DFT results

Crystal	Symmetry	Theory	Result
GeSiTe3	P21/c	r2SCAN+rVV10	bulk modulus K 11 GPa
La3AgGeSe7	P63	HSE	formation energy from the elements -1.59 eV atom⁻¹